First-principles data

Crystal	System	Method	Remark	Stable charge state for EF from EV to EC in In0.5Ga0.5As [e]
V_O–H complex near the Al2O3/cation-terminated In0.5Ga0.5As(001) interface	0.1 Å into the In0.5Ga0.5As from interface 1, its upper cation-terminated (001) face against Al2O3	DFT (r2SCAN)	one site in one model; shallow levels aren't counted; the passivant doesn't stay bonded at the defect	1